DFT results

PBEsol run on Co₂PdPtMn₈ (C2/m), on the lattice of Co2PdPtNi8 (remark: doubtful) finished: electronic density of states near the Fermi level (within about 0.4 eV) = 1.050 states/eV per atom, spin polarization near the Fermi level = -0.74 %, largest on-site spin moment = 1.988 μ_B
PBEsol run on Zr₃Pd₃Al₂Ga (Amm2), Amm2 order with 50% unlike pairs finished: electronic density of states near the Fermi level (within about 0.4 eV) = 0.518 states/eV per atom, energy relative to the Amm2 ordering with 33% unlike pairs = -0.170 meV per atom
optB88-vdW run on Si2CP4 (Aea2), +5.4% shear strain between [010] and [100] finished: electronic density of states near the Fermi level (within about 0.4 eV) = 0.134 states/eV per atom, E_strain = 0.686 meV per atom, shear stress τ = 0.198 GPa
rVV10 run on TaCo₄Ge₆ (I-42m) (remark: doubtful: the average over energy may be far from the value at the Fermi level itself, and can even change the other way) finished: electronic density of states near the Fermi level (within about 0.4 eV) = 0.552 states/eV per atom
rVV10 run on ordered Nb₀.₅Ta₀.₅S₁.₇₅Te₀.₂₅ (Pm) finished: electronic density of states near the Fermi level (within about 0.4 eV) = 0.676 states/eV per atom, shear modulus (VRH average) = 20.53 GPa, Young's modulus (Voigt–Reuss–Hill average) = 53.69 GPa, Poisson's ratio (Voigt–Reuss–Hill average) = 0.308
r2SCAN run on RuCo2Ni2Si10 (R3m), -2.4% biaxial strain in the (0001) plane finished: electronic density of states near the Fermi level (within about 0.4 eV) = 0.237 states/eV per atom, E_strain = 17.75 meV per atom, average in-plane stress (tensile positive) = -9.372 GPa
HSE06 run on Ti₃Au₃Zn₃Al₂Ga (P-1), P-1 order with 44% unlike pairs finished: electronic density of states near the Fermi level (within about 0.4 eV) = 0.441 states/eV per atom
r²SCAN-L run on Ti6O (P-31c), +2% biaxial strain in the (0001) plane finished: electronic density of states near the Fermi level (within about 0.4 eV) = 0.870 states/eV per atom
HSE06 run on Mo₂As₂P (Imm2), Imm2 order with 30% unlike pairs finished: electronic density of states near the Fermi level (within about 0.4 eV) = 0.197 states/eV per atom
PBEsol run on Ruddlesden–Popper SRO327 (I4/mmm), +3.6% shear strain between [110] and [001] finished: electronic density of states near the Fermi level (within about 0.4 eV) = 0.472 states/eV per atom, spin polarization near the Fermi level = -14.25 %, largest on-site spin moment = 0.995 μ_B, E_strain = 3.291 meV per atom, shear stress τ = 2.287 GPa
HISS run on Nb₂MoAl₇Co (Cm) finished: electronic density of states near the Fermi level (within about 0.4 eV) = 0.244 states/eV per atom
LDA run on FeZn13 (C2/m) finished: electronic density of states near the Fermi level (within about 0.4 eV) = 0.286 states/eV per atom
BEEF-vdW run on InPd₄BiSb₂ (P1) finished: electronic density of states near the Fermi level (within about 0.4 eV) = 0.444 states/eV per atom
r2SCAN run on Au₃AlSbBi (P2₁/m) finished: electronic density of states near the Fermi level (within about 0.4 eV) = 0.352 states/eV per atom
HSE06 run on Ba₂Cr₄As₄N (Pmmm), spins alternating (100) planes finished: electronic density of states near the Fermi level (within about 0.4 eV) = 0.140 states/eV per atom, spin polarization near the Fermi level = -39.69 %, largest on-site spin moment = 3.580 μ_B
r²SCAN+rVV10 run on ordered Ti₀.₇₅Hf₀.₂₅S₀.₂₅Se₁.₇₅ (Cm) finished: electronic density of states near the Fermi level (within about 0.4 eV) = 0.251 states/eV per atom
HSE12s run on Pt₂Al (Pmma), +3% biaxial strain in the (001) plane finished: electronic density of states near the Fermi level (within about 0.4 eV) = 0.195 states/eV per atom
revTPSS run on ordered HfSi₁.₂₅Ge₀.₇₅ (Cm) finished: electronic density of states near the Fermi level (within about 0.4 eV) = 0.305 states/eV per atom
LDA run on CoNi5Te8 (F-43m) finished: electronic density of states near the Fermi level (within about 0.4 eV) = 0.645 states/eV per atom
BLYP run on Pd9CuSn2 (P4/mmm) finished: electronic density of states near the Fermi level (within about 0.4 eV) = 0.764 states/eV per atom
r2SCAN run on Co₆VSi₄ (P-6m2), on the lattice of Co6ZrSi4 finished: electronic density of states near the Fermi level (within about 0.4 eV) = 0.745 states/eV per atom, spin polarization near the Fermi level = -15.90 %, largest on-site spin moment = 0.944 μ_B
optB88-vdW run on Pd₆AuCu₂Sn₃ (Pmmm), -2.25% biaxial strain in the (010) plane, other dimensions held finished: electronic density of states near the Fermi level (within about 0.4 eV) = 0.435 states/eV per atom
LDA run on CuCoSnSe₄ (Imma) finished: electronic density of states near the Fermi level (within about 0.4 eV) = 0.444 states/eV per atom
MVS run on gamma-Ti3O5 (C2/c) (remark: doubtful: the average over energy may be far from the value at the Fermi level itself, and can even change the other way) finished: electronic density of states near the Fermi level (within about 0.4 eV) = 0.702 states/eV per atom
LDA run on MgSnS₂ (P4/mmm) finished: electronic density of states near the Fermi level (within about 0.4 eV) = 0.094 states/eV per atom
PBEsol run on ZrCrP (Pnma) finished: electronic density of states near the Fermi level (within about 0.4 eV) = 0.775 states/eV per atom, shear modulus (VRH average) = 107.3 GPa, Young's modulus (Voigt–Reuss–Hill average) = 269.0 GPa, largest on-site spin moment = 1.246 μ_B, Poisson's ratio (Voigt–Reuss–Hill average) = 0.253, vL (polycrystal) = 6.974 km s⁻¹
LDA run on Pd2AuCuSn4 (P-3m1) finished: electronic density of states near the Fermi level (within about 0.4 eV) = 0.358 states/eV per atom
HSE06 run on Au₂CuAlTe₄ (Aem2) finished: electronic density of states near the Fermi level (within about 0.4 eV) = 0.454 states/eV per atom
rSCAN run on Ni₃AuSn₂ (P3m1) finished: electronic density of states near the Fermi level (within about 0.4 eV) = 0.629 states/eV per atom
HSEsol run on Ga₂Sb₄N₃P₃ (P3m1) finished: electronic density of states near the Fermi level (within about 0.4 eV) = 0.302 states/eV per atom
PBEsol run on In₅CuSe₆S₂ (R3m), on the lattice of Sc5CuSe6S2 finished: electronic density of states near the Fermi level (within about 0.4 eV) = 0.228 states/eV per atom
LDA run on ordered Hf₀.₆Ti₀.₄Se₁.₈Te₀.₂ (P3m1), at 1.5 GPa finished: electronic density of states near the Fermi level (within about 0.4 eV) = 0.295 states/eV per atom